DFT-HSE06 run on monoclinic HfO2, V_O-Y_Hf associate, charge 0, spin 1/2, on the O site with 3 Hf at a mean 2.08 Å, about C1 symmetry, nucleus: O with 2 Hf at 2.02 to 2.04 Å and 1 Y at 2.23 Å, 3.68 Å from the atom with the most spin finished: principal component of A(¹⁷O) with the smallest absolute value = -4.50 MHz, intermediate-magnitude principal value of the ¹⁷O hyperfine tensor = -4.70 MHz, ¹⁷O HFC principal value Aii (greatest in magnitude) = -10.2 MHz, core contribution to the ¹⁷O Fermi contact term = 1.31 MHz